First-principles data

hydroxylated (101) face of α-cristobalite SiO₂ with 4.9 OH nm⁻² present as single silanols, band of the O-H stretch of OH bonded to Hf and Si (one mode per cell) at the reacting site before the step O-Hf(OMe)3* → O-HfH(OMe)2* + H2C=O (earlier: Hf(OMe)4 monomer binds at O-H and loses OMe as MeOH), cell covering 1.6 square nanometres
functional: DFT-PBEsol
remark: not checked against measurements; rough, from few k-points
in-plane IR intensity per cell (x + y): 190 km/mol

aqueous oxidation of the Si-Sb bond of Si(OH)3-SbH2 (a cluster model of antimony-doped silicon) by HO2⁻, stepwise oxidation mechanism, 3 additional explicit waters, etchant concentration 1 mol/L
functional: r2SCAN-D4/SMD//B3LYP-D4
remark: this method missed its lab check
ΔG_RC relative to isolated reactants (T = 25 °C): -20.1 kJ mol⁻¹
activation free energy from the separated reactants to the first transition state (Si–O bond formation) at 25 °C: 19.0 kJ mol⁻¹
free energy of the adduct intermediate relative to the isolated reactants at 25 °C: -6.1 kJ mol⁻¹
TS2 free energy at 25 °C referenced to infinitely separated reactants (Sb-O bond making, Si-Sb and O-O bond breaking, H transfer): -18.4 kJ mol⁻¹
G_rel of the product complex (25 °C, reference: infinitely separated reactants): -435.2 kJ mol⁻¹

Br/Al(110) at a coverage of 8.9 atoms/nm², recoil ejection of Br from the surface, kick along the outward normal to the Br atom, which has 1 Br-Al bond to the surface and is outermost, 0.90 nm² cell at 0 K, one trajectory after a recoil of 2.707 eV, the departing fragment being the kicked atoms with any ligands that hung on them, less any that have broken away
functional: r2SCAN molecular dynamics
fragment magnetic moment from atomic-sphere integration, t = 22.74 fs: 0.00 μB
fragment magnetic moment from atomic-sphere integration, t = 46.12 fs: 0.00 μB
fragment magnetic moment from atomic-sphere integration, t = 81.18 fs: 0.00 μB
fragment magnetic moment from atomic-sphere integration, t = 357.78 fs: 0.00 μB

alpha-Al2O3 (space group R-3c), F on O's site next to Zn on Al's site, charge -1, spin 1/2, about C1 symmetry, nucleus: O with 3 Al at 1.81 to 1.90 Å and 1 Zn at 1.93 Å, 1.93 Å from the atom with the most spin
functional: DFT-HSE06
remark: this charge is never the stable one
¹⁷O hyperfine coupling (A_xx + A_yy + A_zz)/3: -68.4 MHz
electron–nuclear dipolar coupling constant T for ¹⁷O (A∥ = A_iso + 2T): -6.35 MHz
C_Q(¹⁷O): 1.91 MHz
asymmetry of the EFG tensor: 0.65
Voronoi atomic spin population ρ: 0.045 electrons
s-orbital spin population in the atom's PAW sphere: 0.007 electrons

free-standing (111) slab of nonpolar orthorhombic (Pbcn) Hf₀.₅Zr₀.₅O₂ with 5 cation layers, indexing cell 4.9 × 5.7 × 5.2 Å, alternate-plane Hf/Zr order, substitution per face: 2 NH for O per 48 Å²
functional: LDA on r2SCAN+rVV10 geometries
remark: not checked against measurements; it may have no barrier to the lower form; sensitive to the arrangement of H; only metastable
abs(E_vac(top face) − E_vac(bottom face)): 0.12 eV

ligand-exchange pathway from ZrH₃F + SiH₄ to ZrH₄ + SiH₃F in the gas phase
functional: ωB97X-D3(BJ)
Zr-H bond length in the first product (bond formed by the reaction): 1.85 Å
Mayer's bond order for the new zirconium-hydrogen bond in the first-listed product: 0.96
charge on Zr in the first product from Hirshfeld population analysis: 0.73 e
interatomic distance R(Si-F) of the newly created bond in the second product: 1.61 Å
Si–F Mayer bond order in the second product (new bond): 1.06
q(Si) (Hirshfeld, second product): 0.43 e

N_O near the a-Al₂O₃/a-In₃GaZn₂O₈ interface, distance to interface 1 = 5.3 Å, in a-Al₂O₃, Al coordination number 4
functional: HISS
remark: one site in one model; the same calculation in HSE06 missed its lab check
defect level (+1/0) above E_V of a-In₃GaZn₂O₈: 1.90 eV
defect level (0/-1) above E_V of a-In₃GaZn₂O₈: 2.60 eV

amorphous Ga-Zn oxide (Ga:Zn = 1:5), Zn atom (bonded to 4 O at 1.91 to 2.05 Å), defect-free, quenched sample 7
functional: HSE06 on r2SCAN geometries
remark: such values missed their lab check; a learned potential made the glass
C_Q (e²qQ/h) of ⁶⁷Zn: 22.6 MHz

hafnium (space group P6₃/mmc, No. 194), silver on a hafnium site at an I2-type (0001) stacking fault
functional: DFT-r2SCAN
remark: not checked against measurements
E_seg at the site nearest the fault plane, negative for binding: -0.258 eV

SnF4(001), reaction Sn(tfac)3* + F* + Htfac(g) → Sn(tfac)4* + HF(g) (tfac = trifluoroacetylacetonate) at a top Sn atom (originally bonded to 6 F), 1.65 nm² cell
functional: ωB97M-V//r2SCAN+rVV10
remark: not checked against measurements; a state is an ion pair, not a neutral adsorbed molecule; a state may be metastable; crowded by its periodic images
ΔE_rxn for the ligand-uptake step: 0.02 eV

hydroxylated wurtzite ZnO(0001) slab carrying 5.6 bridging OH groups per square nanometer, band of the O-H stretch of weakly hydrogen-bonded OH bonded to three Zn (one mode per cell) at the reacting site after the step O-H* + MoO2Cl2 → O-MoO2Cl* + HCl, cell covering 1.1 square nanometres
functional: rev-vdW-DF2
remark: not checked against measurements; the slab has an unscreened polarization field; the product may have lower forms
IR band intensity per simulation cell (electric field along the surface normal): 9.3 km/mol

hydroxylated m-HfO₂(1̄11) surface with terminal OH, bridging OH and H₂O coverages of 2.3, 2.3 and 2.3 nm⁻², surface O atom (bonded to H and Hf, and to In of the adsorbate; level with the adsorbate-free surface's top heavy atom) beside the adsorbed product of the step O-H* + InMe3 → O-InMe2* + CH4, areal coverage of 0.76 per square nanometer
functional: r2SCAN on r2SCAN+rVV10 geometries
remark: the product may have lower forms
ground-state Bader charge of O: -1.32 e
Bader charge on O in the core-hole state, including the charge of the hole: -0.84 e

H-covered Ge(001)-2×1, reaction SnCl2(g) + H* → SnHCl2* (insertion in a surface bond) at a surface Sn atom next to Ge, cell cross-section 2.56 nm² parallel to the surface
functional: HSE06-D3(BJ)//r2SCAN+rVV10 with a ωB97M-V cluster correction
remark: not checked against measurements
ΔE_ads before reaction (negative if bound): -0.86 eV
reaction energy relative to the separated reactants: -0.91 eV

the reaction CHOH* → HCO* + H* on Si-terminated Mo5Si3(110)
functional: RPBE//rev-vdW-DF2
remark: not checked against measurements
surface reaction energy ΔE, each adsorbate in its own cell: -0.66 eV

ZrN(100) + 4.8 S/nm² (adsorbed on the bare surface), simulation cell with a 0.84 nm² cross-section parallel to the surface
functional: r2SCAN+rVV10
remark: a rebuilt layer, which a real surface needn't reach
initial-state mean Bader charge of the surface zirconium atoms that go on to bond 1 added S: 1.99 e
final-state mean Bader charge of surface zirconium bonded to 1 added S: 2.21 e
avg. Zr-N back bond length, surface before modification, intact bonds, surface Zr with 1 added S: 2.268 Å
mean interatomic distance along intact Zr–N back bonds in the modified surface, for surface Zr binding 1 added S: 2.300 Å

Cl adatom on the Al-terminated (100) surface of NiAl
functional: optB88-vdW//rev-vdW-DF2
remark: the same calculation in rev-vdW-DF2 missed its lab check
E_ads (negative if bound): -4.31 eV
E_form using HCl gas and H₂ gas as references: -2.11 eV

interstitial H in amorphous In-W oxide (In:W = 5:1)
functional: DD-PBE0
remark: a learned potential made the glass; leaves out levels buried in the valence band
standard deviation over sites of the occupied Kohn-Sham level of H, charge -1: 0.22 eV

an antiparallel bilayer of CdI2-type ZnCl2 on PtS2 in AbC BaC stacking, sites lettered from the bottom, anions in capitals, strained to a common lattice
functional: DFT (LDA)
remark: not checked against measurements
vacuum-aligned VBM (upper-side vacuum): -6.332 eV
conduction-band minimum (CBM) measured from the upper-surface vacuum level: -4.583 eV

the reaction Ru(CH2CHCH2)2(cod)* + O* → Ru(CH2CHCH2)(CH2CCH2)(cod)* + OH* on Ru(0001) precovered with 7.5 O per nm², 1.59 nm² cell, cod: 1,5-cyclooctadiene
functional: optB88-vdW//rev-vdW-DF2
remark: the same calculation in rev-vdW-DF2 missed its lab check on clean surfaces' barriers
activation barrier from reactants adsorbed at infinite separation: 1.63 eV

clean (001)-oriented C54 TiSi₂ surface, surface Ti atom (bonded to 7 Si, and to F of the adsorbate; level with the adsorbate-free surface's top heavy atom) beside reacted SF4 (split into S (on Si and Ti), 3 × F (on Ti) and F (on Si and Ti)), areal coverage of 0.64 per square nanometer
functional: RPBE ΔSCF on r2SCAN+rVV10 geometries
remark: its lab check passed, but had no case like this; the thin slab distorts; the surface is metastable, as it has a lower form; other products may be lower
E_B(Ti 2p3/2) − E_B(substrate Ti 2p3/2): 0.49 eV

Ni(CO)₃(OH₂) + e⁻ → Ni(CO)₂(OH₂)⁻ (loosely bound pieces) + CO, gas phase
functional: CCSD(T)//ωB97X-D3(BJ)
remark: not checked against measurements; some of this molecule's thresholds have a large triples correction; spin-contaminated
thermochemical reaction threshold ΔE(0 K): 1.00 eV

bare rutile TiO2(110), Cl atom (bonded to Ti of the surface) of reacted MoO2Cl2 (split into ClMoO2 (on O and Ti) and Cl (on Ti)), coverage 0.87 per nm²
functional: r2SCAN+rVV10
remark: other products may be lower
bond length between adsorbate Cl and surface Ti: 2.22 Å
z − z(top heavy atom of the adsorbate-free surface): 1.3 Å

interstitial silicon near the interface of SiO₂ on Si₃N₄, 1.8 Å into the amorphous SiO2 from interface 1, bonded to 1 N + 2 O + 1 Si at charge +2, bonded to 2 O + 2 Si at charge 0
functional: DFT-r2SCAN
remark: one site in one model; a metastable level in HSE06; includes a wider rearrangement of the stack; the defect moves or rebonds away from this site; the same calculation in HSE06 missed its lab check
defect level (+1/0) above E_V of a-Si₃N₄: 0.75 eV

the reaction Hf(CH3)* + H* → Hf* + CH4* on Hf/N-terminated HfN(100)
functional: rev-vdW-DF2
remark: the saddle is only one stage's, and another may be higher; DFT didn't follow the whole path
Hf-C separation at the saddle point for the dissociating bond: 2.30 Å
C-H bond length in the transition state (forming bond): 1.41 Å
absolute value of the transition-state imaginary frequency, frozen slab: 1102 1/cm
q_ads(TS), net Bader charge: 0.17 e
zero-point energy correction to the forward activation energy: 0.02 eV